CaZrCu2 (space group No. 123) (lattice fixed to that of CaZrIr2) was studied in LDA (VWN), where its DOS within ~0.2 eV of E_F equals 0.877 states/eV per atom.
MoTiSiGe3 (space group C2) (-1.5% biaxial strain in the (010) plane) was studied in BEEF-vdW, where its DOS within ~0.2 eV of E_F equals 0.441 states/eV per atom and its mean in-plane stress (negative in compression) equals -5.190 GPa.
CuSn4 (space group Ccce) (-2% uniaxial strain along [010]) was studied in HISS, where its DOS within ~0.2 eV of E_F equals 0.373 states/eV per atom and its tension-positive uniaxial stress equals -1.533 GPa.
Hf2SnSb3 (space group No. 115) was studied in DFT (PBEsol), where its DOS within ~0.2 eV of E_F equals 0.348 states/eV per atom, its shear modulus (VRH average) equals 51.24 GPa, its Young's modulus E in the Hill approximation equals 130.7 GPa, its elastic stiffness c11 equals 150.3 GPa, its elastic stiffness c12 equals 88.54 GPa and its elastic stiffness c13 equals 48.24 GPa.
Within SOGGA11, NbPt2 (space group No. 71) (-0.8% (001) biaxial strain) is found to have a DOS within ~0.2 eV of E_F of 0.520 states/eV per atom, a ⟨v_F⟩ of 6.428 10⁵ m/s, a total energy per atom referenced to zero strain of 3.126 meV atom⁻¹ and a mean in-plane stress (negative in compression) of -3.854 GPa.
Within r²SCAN+SOC, Ti2Ru3PtAl2 (space group No. 123) is found to have a DOS within ~0.2 eV of E_F of 0.225 states/eV per atom.
Within HSEsol, MgVGe (space group No. 129) (under an applied pressure of 6 GPa) is found to have a DOS within ~0.2 eV of E_F of 0.406 states/eV per atom.
Au5AgSi (space group No. 123) was studied in TM (remark: doubtful), where its DOS within ~0.2 eV of E_F equals 0.336 states/eV per atom.
Ba2SrNa (space group No. 99) was studied in DFT (PBEsol), where its DOS within ~0.2 eV of E_F equals 1.380 states/eV per atom, its ⟨v_F⟩ equals 2.139 10⁵ m/s, its shear modulus (VRH average) equals 4.62 GPa, its Young's modulus E in the Hill approximation equals 11.91 GPa, its direction-averaged Drude plasma frequency equals 2.132 eV and its ħω_p,ab equals 2.333 eV.
Within HSE06 hybrid DFT, CaLaIrIn (space group No. 38) is found to have a DOS within ~0.2 eV of E_F of 0.505 states/eV per atom, a ⟨v_F⟩ of 4.423 10⁵ m/s, a shear modulus (VRH average) of 25.38 GPa, a Young's modulus E in the Hill approximation of 66.12 GPa, a Poisson's ratio (Voigt–Reuss–Hill average) of 0.303 and a longitudinal sound velocity v_l (polycrystalline) of 3.471 km/s.
RuIrGeSi (space group P4mm) was studied in r²SCAN+SOC, where its DOS within ~0.2 eV of E_F equals 0.425 states/eV per atom and its ⟨v_F⟩ equals 5.196 10⁵ m/s.
Y2GeC (space group No. 166) (lattice fixed to that of Y2SnC) was studied in r²SCAN+SOC, where its DOS within ~0.2 eV of E_F equals 0.236 states/eV per atom and its ⟨v_F⟩ equals 7.138 10⁵ m/s.
Ti2Nb2C3 (space group I4/mmm) (on the lattice of Ti2W2C3) was studied in DFT (PBEsol), where its DOS within ~0.2 eV of E_F equals 0.546 states/eV per atom.
Within DFT-LDA, V6RuPd (space group No. 200) is found to have a DOS within ~0.2 eV of E_F of 0.880 states/eV per atom.
Within HSE06 hybrid DFT, SrMgAu2Sn2 (space group P-3m1) is found to have a DOS within ~0.2 eV of E_F of 0.302 states/eV per atom.
Within DFT-LDA, Zr2MgAl (space group Pmmm) (on the lattice of Zr2ZnAl) is found to have a DOS within ~0.2 eV of E_F of 0.705 states/eV per atom and a ⟨v_F⟩ of 3.777 10⁵ m/s.
Lu3RhNi2 (space group No. 123) (lattice fixed to that of Sc3RhNi2) was studied in DFT (PBEsol), where its DOS within ~0.2 eV of E_F equals 0.530 states/eV per atom.
ordered HfPtZn0.5Hg0.5 (space group No. 12) (+0.8% (001) biaxial strain) was studied in DFT (PBEsol), where its DOS within ~0.2 eV of E_F equals 0.390 states/eV per atom, its total energy per atom referenced to zero strain equals 1.792 meV atom⁻¹ and its mean in-plane stress (negative in compression) equals 2.029 GPa.
MoAu2Cu (space group No. 99) was studied in DFT (PBEsol), where its DOS within ~0.2 eV of E_F equals 0.554 states/eV per atom, its shear modulus (VRH average) equals 50.54 GPa, its Young's modulus E in the Hill approximation equals 139.8 GPa, its elastic stiffness c11 equals 293.3 GPa, its elastic stiffness c12 equals 155.5 GPa and its elastic stiffness c13 equals 170.6 GPa.
Zr4AgGa (space group No. 97) was studied in DFT (PBEsol), where its DOS within ~0.2 eV of E_F equals 1.089 states/eV per atom, its shear modulus (VRH average) equals 32.71 GPa, its Young's modulus E in the Hill approximation equals 89.70 GPa, its elastic stiffness c11 equals 159.9 GPa, its elastic stiffness c12 equals 86.55 GPa and its elastic stiffness c13 equals 98.41 GPa.
ZrRuZn2 (space group P4/mmm) was studied in AM05, where its DOS within ~0.2 eV of E_F equals 0.576 states/eV per atom and its ⟨v_F⟩ equals 4.879 10⁵ m/s.
InGeSb2 (space group No. 166) was studied in LAK, where its DOS within ~0.2 eV of E_F equals 0.534 states/eV per atom and its ⟨v_F⟩ equals 9.347 10⁵ m/s.
rock-salt TiC (space group Fm-3m) (+2% uniaxial strain along [111]) was studied in DFT-LDA, where its DOS within ~0.2 eV of E_F equals 0.157 states/eV per atom, its ⟨v_F⟩ equals 5.312 10⁵ m/s, its total energy per atom referenced to zero strain equals 5.316 meV atom⁻¹ and its tension-positive uniaxial stress equals 9.007 GPa.
Within r2SCAN meta-GGA, WGe2 (space group I4/mmm) (-2% biaxial strain in the (001) plane) is found to have a DOS within ~0.2 eV of E_F of 0.247 states/eV per atom, a ⟨v_F⟩ of 4.884 10⁵ m/s, a total energy per atom referenced to zero strain of 17.10 meV atom⁻¹ and a mean in-plane stress (negative in compression) of -9.279 GPa.
Within r2SCAN meta-GGA, V4NiPd (space group No. 65) (+3% (001) biaxial strain) is found to have a DOS within ~0.2 eV of E_F of 1.073 states/eV per atom, a total energy per atom referenced to zero strain of 11.48 meV atom⁻¹ and a mean in-plane stress (negative in compression) of 5.031 GPa.
Within DFT (PBEsol), Zn7P (space group No. 225) is found to have a DOS within ~0.2 eV of E_F of 0.299 states/eV per atom.
Ni2Ga2Sn (space group P-3m1) (-3% biaxial strain in the (0001) plane) was studied in HSE06 hybrid DFT, where its DOS within ~0.2 eV of E_F equals 0.190 states/eV per atom, its total energy per atom referenced to zero strain equals 20.84 meV atom⁻¹ and its mean in-plane stress (negative in compression) equals -7.732 GPa.
Within DFT-LDA, Mg6GaSn (space group No. 123) is found to have a DOS within ~0.2 eV of E_F of 0.412 states/eV per atom.
Sc3As2 (space group No. 166) was studied in LDA (VWN), where its DOS within ~0.2 eV of E_F equals 0.886 states/eV per atom.
Nb2Si3C5 (space group No. 160) was studied in HSE06 hybrid DFT, where its DOS within ~0.2 eV of E_F equals 0.308 states/eV per atom.
Within SCAN, Nb4SnC2P (space group P-6m2) is found to have a DOS within ~0.2 eV of E_F of 0.421 states/eV per atom.
Within HSE06 hybrid DFT, RhAg5 (space group No. 123) is found to have a DOS within ~0.2 eV of E_F of 0.321 states/eV per atom, a spin polarization near the Fermi level of -31.48 % and a highest spin moment of any atom of 1.326 μB.